TaNb2B2 (P4/mbm); DFT-PBE; density 10.11 g/cc; decomposition energy (negative if stable) -4 meV per atom; energy of cohesion 7.59 eV/atom; DOS(E_F) 0.28 per eV per atom
sodium perrhenate (No. 63); r²SCAN+rVV10; density 4.86 g/cc; decomposition energy (negative if stable) 30 meV per atom; energy of cohesion 5.39 eV/atom [experiment: NaReO4 (I41/a): density 5.39 g/cm³ (298 K)]
Cs2CaScI6 (P-6m2); DFT-r2SCAN; density 4.17 g/cc; decomposition energy (negative if stable) 5 meV per atom; energy of cohesion 3.19 eV/atom
Fe5 O12 Sc3 (No. 230); r²SCAN+U; density 4.60 g/cc
LiCuSe (P4/nmm); DFT-r2SCAN; density 4.99 g/cc; decomposition energy (negative if stable) 79 meV per atom
ReO (Pm-3m); DFT-PBE; density 14.63 g/cc; decomposition energy (negative if stable) 680 meV per atom; energy of cohesion 5.92 eV/atom; DOS(E_F) 0.85 per eV per atom
Ag1 Fe1 O8 S2 (No. 12); DFT-r2SCAN; density 3.86 g/cc; decomposition energy (negative if stable) 0 meV per atom; energy of cohesion 4.37 eV/atom
B6 Ni3 Y2 (No. 65); DFT-PBE; density 5.97 g/cc; decomposition energy (negative if stable) 5 meV per atom; energy of cohesion 6.04 eV/atom; DOS(E_F) 0.47 per eV per atom
Ba1 Pt1 (No. 194); DFT-r2SCAN; density 9.05 g/cc; decomposition energy (negative if stable) -62 meV per atom; energy of cohesion 4.75 eV/atom; DOS(E_F) 0.25 per eV per atom
Na1 P2 S6 V1 (No. 13); DFT-r2SCAN; density 2.26 g/cc; decomposition energy (negative if stable) 39 meV per atom; energy of cohesion 3.75 eV/atom
Ca2MgWO6 (P21/c); DFT-r2SCAN; density 5.52 g/cc; decomposition energy (negative if stable) -26 meV per atom; energy of cohesion 6.10 eV/atom
Sc2ClF5 (Amm2); r²SCAN+rVV10; density 2.50 g/cc; energy of cohesion 5.73 eV/atom